Calculated properties

When SrMgGa2 in No. 62 is calculated with r2SCAN, the ε′(633 nm) is 2.9 and the imaginary dielectric function ε_2(633 nm) is 16. When Mg4InSn4 in No. 87 is calculated with r2SCAN, the worst-axis ρ_0λ is 13.1 ×10⁻¹⁶ Ω m². When C18H30O24Zn3 in No. 5 is calculated with r2SCAN+rVV10, the elastic constant C44 is 14.8 GPa, the elastic constant C55 is 15.5 GPa, the elastic constant C66 is 30.9 GPa, the elastic constant C15 is 12.4 GPa, the elastic constant C25 is 12.5 GPa and the elastic constant C35 is 6.3 GPa. When Cs3RbMn2Br8 in P-3m1 is calculated with r2SCAN+U+rVV10, the magnetic moment per atom is 0.0 Bohr magnetons per atom. When LaAu(CO3)2 in No. 15 is calculated with r2SCAN, the modulus of elasticity in shear is 20.3 GPa, the elastic modulus is 55.7 GPa, the Poisson's ratio ν is 0.37, the ρ is 5.24 g/cm3, the B is 66.5 GPa and the universal anisotropy is 21. We ran r2SCAN on YScAs2 in No. 123 and found that its worst-axis ρ_0λ is 88.6 ×10⁻¹⁶ Ω m². When Ca5YZn6 in No. 65 is calculated with r2SCAN, the DOS at E_F is 0.61 per eV per atom. We ran r2SCAN+rVV10 shifted to the HSE06 gap on SrCaAsCl in No. 160 and found that its refractive index at 589 nm (E ⊥ c) is 2.82 and its refractive index along the c axis at 589 nm is 2.57.